Within r2SCAN, a (001) surface slab of Al2NiPd6 (film thickness ca. 12 Å, Miller indices {110} in the underlying tetragonal lattice, In substitution at the outermost Al positions) is found to have a density of states within about 0.2 eV of the Fermi level of 0.565 states/eV per atom. Within HSE06, a (100) surface slab of Co3Ru2 (thickness ≈ 11 Å, indexed as {211} in the underlying cubic cell, Cu substituted for the outermost Ru) (remark: doubtful) is found to have a work function of 4.32 eV. the (010) NbTi2B4 surface in Immm (8.1 Å thin film) was studied in HSE12+SOC, where its work function equals 4.58 eV. the (110) WV surface in Fd-3m (8.7 Å thin film) was studied in AM05, where its calculated band gap equals 0.00 eV. Within r2SCAN, platinum at the copper position in Cu3Sc3SiGe2 in P31m (on 1 of 9 sublattice sites) is found to have a density of states within about 0.4 eV of the Fermi level of 0.272 states/eV per atom. the (110) YBaNO surface in Pca2_1 (10.9 Å thin film) was studied in PBEsol, where its surface energy equals 0.63 J/m². The (010) surface of CaAgGe2 in Pnma (10.8 Å film) was studied in r2SCAN, where its work function equals 3.75 eV. RuCaO4 in I4_1/amd was studied in rVV10, where its largest spin moment on one atom equals 0.998 μB. PbSnGaIn9 in Pmm2 was studied in LDA (remark: doubtful: it includes the strain energy of another functional's geometry), where its energy of formation equals 0.01 eV per atom. Calcium at the barium position (next to 6 Au and 12 Pt) in Au5Pt5Ba2 in Pmmm (on 1 of 4 sublattice sites) was studied in PBEsol, where its substitution energy equals 0.17 eV. the (110) Ni8Ir2Fe surface in C2/m (6.8 Å thin film) was studied in HSE06 (remark: doubtful: it includes the strain energy of another functional's geometry), where its surface energy equals 2.29 J/m². A sheet of ScCl in R-3m (2 layers) was studied in r2SCAN+rVV10, where its density of states within about 0.2 eV of the Fermi level equals 1.623 states/eV per atom. Within PBEsol, Be substituting for Li in LiZrPdAl in F-43m (1 in 8) is found to have a substitution energy of 0.70 eV. Within LDA+U+SOC, a (001) surface slab of ZnMgSr (approximately 8 Å thick, indexed in the unit cell of the ordered structure) is found to have a work function of 2.51 eV. the (11-20) GaFeCsF6 surface in P312 (10.8 Å thin film) was studied in PBEsol+DMFT, where its largest lasting moment of a d shell in the paramagnet equals 3.926 μB and its largest instantaneous moment of a d shell equals 3.935 μB. Within MACE-MPA-0 (machine-learned potential), a neutral Mg vacancy in MgLaScIn in F-43m (32-atom cell, from the pure elements) is found to have a defect formation energy of 0.92 eV. Within PET-OMat-S (machine-learned potential), a neutral vacancy on the phosphorus sublattice (site 1 of 4) in In6NP4As in P3m1 (relative to the pure elements, supercell of 36 atoms) is found to have a defect formation energy of 2.01 eV. the (100) Zn3HgBeTe5 surface in Imm2 (8.5 Å thin film) was studied in r2SCAN, where its mean distance to the nearest neighbour equals 2.572 Å, its distance between the film's outermost nuclei equals 7.259 Å and its shortest distance between two atoms equals 2.390 Å. Within PBEsol, Mg2Zn4InGa3O12 in Pm is found to have a density of 5.381 g/cm³, a mean distance to the nearest neighbour of 1.956 Å, a lattice constant a of 5.676 Å, a lattice constant b of 3.259 Å, a lattice constant c of 13.91 Å and a β of the conventional cell of 97.75 °. Within r2SCAN, niobium at the zirconium position in In9Zr2 in P-3m1 (on 1 of 6 sublattice sites) is found to have a density of states within about 0.4 eV of the Fermi level of 0.406 states/eV per atom. Within HSE06+D3(BJ), germanium at the bismuth position (site 3 of 4) in Bi4ScSbTe9 in Cm (on 1 of 12 sublattice sites) is found to have a substitution energy of 0.79 eV. Within PBEsol, the (11-20) AgSrP surface in P6_3/mmc (8.7 Å thin film) is found to have an electron affinity of 3.16 eV. A neutral arsenic-on-antimony antisite defect in Ga4PAs2Sb in P-42m (32-atom host supercell) was studied in r2SCAN, where its calculated widest gap near the Fermi level equals 0.641 eV and its calculated gap between filled and empty levels equals 0.641 eV. Antimony at the tin position in SnZnCa in P6_3mc (on 1 of 8 sublattice sites) was studied in r2SCAN, where its density of states within about 0.4 eV of the Fermi level equals 0.236 states/eV per atom. the (110) Nb2TiCN2 surface in I4/mmm (6.5 Å thin film) was studied in EV93, where its calculated band gap equals 0.00 eV. Within r2SCAN+D3(BJ), Zr4S2Se5Te in P3m1 is found to have a lattice constant a of 3.776 Å and a lattice constant c of 24.71 Å. A neutral Se vacancy (site 2 of 2) in LaMn4Se8 in R-3m (26-atom cell, from the pure elements) was studied in PBEsol (remark: doubtful: the cells may differ in a second way, such as a distortion that only some of them made, so their differences needn't come from the stated change), where its defect formation energy equals 1.48 eV. Within optPBE-vdW, IrBaO4 in C2/c is found to have a volume of 16.8 Å³ per atom. The (11-20) surface of SrNiGe2 in R-3m (8.0 Å film) was studied in BEEF-vdW, where its density of states within about 0.2 eV of the Fermi level equals 0.587 states/eV per atom. RhIrCa2Si2 in P2_1/m was studied in MACE-MPA-0 (machine-learned potential), where its volume equals 20.0 Å³ per atom. Vanadium at the platinum position in CoPtO2 delafossite (on 1 of 7 sublattice sites) was studied in optB88-vdW, where its density of states within about 0.4 eV of the Fermi level equals 0.321 states/eV per atom, its spin polarisation near the Fermi level equals 34.26 %, its net spin moment of the cell equals 2.221 μB and its largest spin moment on one atom equals 1.788 μB. Within LDA, the (11-20) surface of PbGeTeO6 in P312 (5.1 Å film) is found to have an electron affinity of 3.94 eV.